{"formula": "hexagonal U2Mo", "xc": "r2SCAN+rVV10", "states at Fermi level [per eV per atom]": 1.334}
{"formula": "Sc7B10S2", "sg": "P-6m2, #187", "xc": "DFT (r2SCAN)", "states at Fermi level [per eV per atom]": 0.35}